Simulation summary

Formula  Symmetry  System  Theory  Remark  Result
SiClI on the Si-terminated PtSi(011) surface (axes b < a < c)  -  -  rev-vdW-DF2  this method missed its lab check  formation energy w.r.t. HCl(g) + SiH4(g) + HI(g) + H2(g) -2.35 eV
a free-standing (100) film of 6 cation layers cut from polar orthorhombic (Pca21) Hf0.5Zr0.5O2  -  polar axis c, Hf and Zr in alternate planes, with 3 H2O taken up on each face per 26 Å² cell  r2SCAN+rVV10  not checked against measurements  mid-film polar off-centering as a proportion of bulk, measured along the bulk off-centering direction 99 %; magnitude of the in-plane relative cation–anion displacement in the middle of the slab 0.285 Å; polar displacement of cations relative to anions at the film center, toward the positive surface 0.005 Å
isolated neutral Cs–Ta atom pair  -  lowest electronic state found, positive when Ta carries the partial positive charge  scalar-relativistic r2SCAN  -  dipole moment function μ(R) at R = 0.4 Å 0.63 D; dipole moment function μ(R) at R = 0.45 Å 4.84 D; dipole moment function μ(R) at R = 0.5 Å 2.62 D; dipole moment function μ(R) at R = 0.6 Å -2.24 D; dipole moment function μ(R) at R = 0.7 Å -5.39 D; dipole moment function μ(R) at R = 0.8 Å -5.88 D
gas-phase reaction TaF5 + SiH4 → TaHF4 + SiH3F  -  -  r2SCAN-D4//PBE0-D3(BJ)  not checked against measurements  one-step barrier height in enthalpy at 298 K with respect to the free reactants 69.2 kJ/mol
amorphous InGaZnO4 with a low mass density of 4.75 g cm⁻³  -  O atom (neighbours Ga at 1.80 Å (which has 4 O), Zn at 1.90 Å (4 O), Zn at 2.01 Å (4 O); 1.72 Å from the defect) at an O vacancy (charge +2; the missing O was bonded to 1 In, 1 Ga and 1 Zn; nearest metals Zn at 1.7 Å, In at 2.3 Å, Ga at 2.3 Å, Ga at 3.3 Å and Zn at 3.5 Å)  LAK with a full core hole on r2SCAN geometries  such values missed their lab check; a learned potential made the glass  E_onset(with defect) − E_onset(without defect) for the same atom's O K-edge absorption -0.17 eV; O K-edge absorption centroid shift relative to the same atom without the defect -0.30 eV
α-cristobalite SiO2(101) surface with 4.9 NH2 groups per nm²  -  reaction NH2* + aniline → NHPh* + NH3, cell footprint 1.63 nm², gas pressure set to 10 Pa  transition-state theory on rev-vdW-DF2//r2SCAN+rVV10  this method missed its lab check on sticking probabilities; the slab has a lower form; the surface is metastable, as it has a lower form  log10 of the net rate per site in s⁻¹ at 150 °C, for this reaction in the absence of competing ones -10.8; log10 of the net rate per site in s⁻¹ at 250 °C, for this reaction in the absence of competing ones -9.0; log10 of the net rate per site in s⁻¹ at 350 °C, for this reaction in the absence of competing ones -7.7; log10 of the net rate per site in s⁻¹ at 450 °C, for this reaction in the absence of competing ones -6.8
diamond-cubic Ge  Fd-3m  interstitial F next to interstitial O, at the measured lattice, charge -1, atom: F with 4 Ge at 2.13 to 2.72 Å and 1 O at 2.63 Å, part of the defect  DFT (r2SCAN)  -  QTAIM atomic charge of F in the ground state -0.82 e
the gas-phase reaction Zr(NMe2)4(CO) → Zr(NMe2)4 + CO  -  -  CCSD(T)//PBE0-D3(BJ)  not checked against measurements  bond dissociation enthalpy at 298 K 11.0 kJ/mol
a-InGaZnO (In:Ga:Zn = 3:1:1)  -  O atom (neighbours Ga at 1.91 Å (which has 4 O), In at 2.16 Å (5 O), In at 2.18 Å (6 O), In at 2.33 Å (6 O); 2.5 Å from the defect) at an O vacancy (charge 0; the missing O was bonded to 3 In and 1 Ga; nearest metals In at 2.1 Å, In at 2.1 Å, Ga at 2.2 Å, In at 2.4 Å and In at 2.6 Å)  HSE06 on r2SCAN geometries  such values missed their lab check; a learned potential made the glass; it may ionize in a larger cell  nuclear quadrupole coupling constant C_Q of ¹⁷O 2.29 MHz; asymmetry parameter of the nuclear quadrupole interaction 0.46
IrAl  Pm-3m  interstitial N, under 1 bar of N2, if no compound forms  r2SCAN+rVV10 on rescaled r2SCAN geometries  not checked against measurements; the real crystal is probably full of vacancies, unlike this ideal one  log₁₀ solubility of N (N/host atomic ratio) at 100 °C -47.8; log₁₀ solubility of N (N/host atomic ratio) at 400 °C -28.1; log₁₀ solubility of N (N/host atomic ratio) at 800 °C -18.9
SiClI3 adsorbed on Si-terminated ZrSi2(021) (axes c < a < b)  -  -  rev-vdW-DF2  this method missed its lab check on binding energies; some starts fell apart, so it may be short-lived  ΔG_ads (harmonic approximation, 200 °C, 10 Pa) 0.36 eV; ΔG_ads (harmonic approximation, 300 °C, 10 Pa) 0.61 eV; ΔG_ads (harmonic approximation, 400 °C, 10 Pa) 0.86 eV
4H-silicon carbide  P6_3mc, #186  B_C defect, 4H polytype, charge +1, spin 1, on the quasi-cubic site of C, about Cs symmetry, nucleus: Si with 4 C at 1.88 to 1.90 Å, 4.77 Å from the atom with the most spin, mean of 2 alike  hybrid DFT (HSE06)  the ground state is unsure; the isotropic part lacks core polarization  Si-29 contact hyperfine constant 5.87 MHz; anisotropic HF interaction constant b for ²⁹Si (defined by A∥ = a + 2b) -1.77 MHz
the second intermediate in the aqueous cleavage of the Si-O bond of SiF3-OSi(OSiH3)3 (a cluster model of SiO2) by F⁻  -  3 further explicit waters, etchant at 1 mol/L, associative path; at this point: adduct  ωB97M-V/SMD//B3LYP-D4  -  Si–O(leaving group) Wiberg bond index 0.54; IAO partial charge of the central Si 1.98 e; leaving O atom charge (IAO) -1.01 e
a-InGaZnO (In:Ga:Zn = 3:1:2)  -  In atom (bonded to 5 O; 3.68 Å from the defect) at an O vacancy (charge +2; the missing O was bonded to 1 In and 2 Zn; nearest metals Zn at 2.2 Å, In at 2.6 Å, Zn at 2.9 Å, Zn at 3.2 Å and In at 3.2 Å)  LAK on r2SCAN geometries  such values missed their lab check, which had only other elements; a learned potential made the glass  quadrupole coupling constant C_Q of ¹¹⁵In 324 MHz
regular Hf-O bond near the interface of monoclinic HfO2(001) on amorphous SiO2  -  0.3 Å into the monoclinic HfO2 from interface 1, total charge 0, reaction: Hf-O + NH3 → Hf-NH2 + H-O  HISS + transition-state theory with a kT/h prefactor  one path at one site in one model; not checked against measurements  log₁₀ of the forward reaction rate (s⁻¹) including zero-point energy at 125 °C -16.1; log₁₀ of the forward reaction rate (s⁻¹) including zero-point energy at 400 °C -4.0; log10 of the ZPE-corrected reverse rate constant in s⁻¹ at 125 °C 2.3; log10 of the ZPE-corrected reverse rate constant in s⁻¹ at 400 °C 6.9
bixbyite yttrium(III) oxide  -  F_O defect, charge 0, spin 1/2, about C1 symmetry, nucleus: O with 4 Y at 2.21 to 2.29 Å, 4.32 Å from the atom with the most spin  r2SCAN on HSE06 geometries  this charge is never the stable one  nuclear quadrupole coupling constant of ¹⁷O -0.93 MHz; N↑ − N↓ in the atom's Voronoi cell 0.063 electrons
one Ta adatom on free-standing 1L 1H-MoS2 with one substitutional Re (Re_Mo)  -  -  HSE06+rVV10 on r2SCAN+rVV10 geometries  the same calculation in r2SCAN+rVV10 missed its lab check  penetration transition-state energy vs. free atom -3.81 eV; energy relative to an adatom on the pristine sheet at the transition state for passing through -0.88 eV
the reaction 2 [Al(CH3)2Cl]2(g) + NiCl2(g) → NiAl(s) + 3 Al(CH3)Cl2(g) + 5 CH3(g)  -  -  RPBE//rev-vdW-DF2  this method missed its lab check, putting depositions too far uphill  ΔE_elec of reaction 6.23 eV; ΔrG at 200 °C, pi = 1 bar for every gas 2.16 eV; ΔrG at 300 °C, pi = 1 bar for every gas 1.43 eV; ΔrG at 400 °C, pi = 1 bar for every gas 0.70 eV
gas-phase reaction SiI3CH2CHCH2 → SiI2CH2CHCH2 + I  -  -  a collision-limit estimate on ωB97M-V//PBE0-D3(BJ) with Lindemann falloff  not checked against measurements  upper-limit log10 k (k in s⁻¹) at 300 °C with 100 Pa of N2 as bath gas -9.2
isolated K atom on defective free-standing ML 1H-WSe2 (one V_Se, upper Se sublayer)  -  -  RPBE on r2SCAN+rVV10 geometries  not checked against measurements  top-to-bottom penetration barrier (Eb) from the as-landed adsorbed state 8.67 eV; permeation barrier through the sheet from the lower side, relative to the adsorption site where the atom lands 8.19 eV
wurtzite GaN with Lu on 33.3% of the cation sites  -  (0001) film at +3% biaxial strain, one quasi-random Ga32Lu16N48 cell, single domain  DFT (r2SCAN)  the same calculation in r2SCAN+rVV10 missed its lab check  effective piezoelectric coefficient d33,f of a clamped film along the film normal 13.00 pm/V
dissociation of adsorbed RuO4 into adsorbed RuO3 and O on H-precovered Ru(0001) (7.9 H atoms per nm²)  -  in-plane cell area 1.02 nm²  harmonic transition-state theory on rev-vdW-DF2  this method missed its lab check on clean surfaces' barriers; no saddle, as the path falls straight to the products; may be too fast, as any rise to the separated fragments isn't counted  log10(sr) at 300 °C, with sr the reactive sticking coefficient without blocking by the layer 0.0
reaction Ti(CH3CH(CH3)O)2* → Ti(CH3CH(CH3)O)* + CH3CH(CH3)O* on N/Ti-terminated TiN(100)  -  -  rev-vdW-DF2  this method puts whole depositions too far uphill  surface reaction energy ΔE, each adsorbate in its own cell 1.86 eV
Si(111) with one F bonded to every outermost Si atom  -  etch step (*Si)3Si• + HBr(g) → (*Si)3SiBr + H(g) (the dangling bond taking Br from HBr), surface area of 1.15 nm² per cell  transition-state theory on HSE06-D3(BJ)//r2SCAN+rVV10 with a CCSD(T) cluster correction  this method missed its lab check on barriers; semilocal DFT tends to lower or remove radicals' barriers  log10 of the gas-surface reaction rate per open site in s⁻¹ at 1 Torr and 25 °C, gas phase as the initial state -3.3; log10 of the gas-surface reaction rate per open site in s⁻¹ at 1 Torr and 250 °C, gas phase as the initial state -0.1; log10 of the gas-surface reaction rate per open site in s⁻¹ at 1 Torr and 600 °C, gas phase as the initial state 1.8; log10 of the rate constant (s⁻¹) from the adsorbed state at 25 °C 2.2; log10 of the rate constant (s⁻¹) from the adsorbed state at 250 °C 6.9; log10 of the rate constant (s⁻¹) from the adsorbed state at 600 °C 9.5